First-principles data

When bismuth incorporated on the tellurium sublattice (Bi_Te) in KRb2TeH (P4/mmm, no. 123) (1 in every 8 substituted) is calculated with r2SCAN meta-GGA, the substitution energy is 2.61 eV.
When tungsten incorporated on the niobium sublattice (W_Nb) in FeCr3Nb2 (R-3m, no. 166) (1 in every 8 substituted) is calculated with SOGGA (remark: doubtful: it includes the strain energy of another functional's geometry), the substitution energy is 0.27 eV.